1. transition state for the oxidative addition reaction Co(CO)2(NO) + Si2H6 → Co(SiH3)2(CO)2(NO) in the gas phase, singlet path, step 1 of 2: ωB97X-D3(BJ) (remark: spin-contaminated) magnitude of the imaginary frequency 166 cm-1, total Hirshfeld charge on the first reactant's atoms -0.05 e, magnitude of the net spin population on the first reactant's atoms 0.03